According to r2SCAN+U, CoCuF4 (110) (Cmmm) (a half layer of Cu termination above F, from the bulk band edges) has an electron affinity of 5.95 eV.

At the HSE06 level, S_O in bixbyite indium(III) oxide (Ia-3) (remark: shallow levels aren't counted) shows a lowest stable charge state of 0 e.

According to r2SCAN+rVV10, vacancy-ordered double perovskite cesium tellurium bromide (110) (Fm-3m) (a half layer of Br termination above Cs2TeBr2) has a surface formation energy of 0.19 J m⁻².

According to r2SCAN, a random alloy of La0.75Mg0.25CoGe (P4/nmm) has a formation enthalpy of -0.47 eV/atom.

At the r2SCAN level, S_i migration in hafnia (polar orthorhombic, 2+ charge state) (remark: this method missed its lab check) shows a migration energy along the [0 0 1] direction of 1.12 eV.

According to HSE06, Ge_B in B5Lu3O12 (Pmna) (4h site at (0, 0.46, 0.15)) has a charge-state transition level (+/-) referenced to the VBM of 5.10 eV and a charge-state transition level (+/-) under the CBM of 2.07 eV.

According to r2SCAN, molybdenum(VI) oxide (111) (Cmcm) (a half layer of O termination above O and O) has a theoretical Eg(surface) of 1.87 eV.

According to r2SCAN, IrLa2Mg4Pd (001) (Amm2) (La termination above 2 Mg and Ir) has a WF of 2.70 eV.

According to HSE06, Mg vacancy in MgGeP2 (I-42d) has a charge-state transition level (4+/2+) referenced to the VBM of 0.08 eV, a charge-state transition level (4+/2+) under the CBM of 2.03 eV, a charge-state transition level (2+/+) referenced to the VBM of 0.64 eV, a charge-state transition level (2+/+) under the CBM of 1.47 eV, a charge-state transition level (-/2-) referenced to the VBM of 0.90 eV and a charge-state transition level (-/2-) under the CBM of 1.21 eV.

According to r2SCAN+rVV10 with HSE06 band edges, Zr_Sc in CuS5Sb2Sc (Cmc21) (in the growth regime where the defect forms most readily) has a defect formation energy E^f for a mid-gap Fermi level of 0.14 eV.

At the r2SCAN level, O12TaTi5 (C2/m) shows a magnetisation μ0M of 0.061 T and a Fermi-level spin polarization of 91 %.

According to PBE0, the (Si_Hf + V_Hf) complex in zircon-type hafnium silicate (remark: the host may rearrange around Si_Hf–v_Hf(+3); the host may rearrange around Si_Hf–v_Hf(+2)) has a charge-state transition level (3+/2+) referenced to the VBM of 0.81 eV.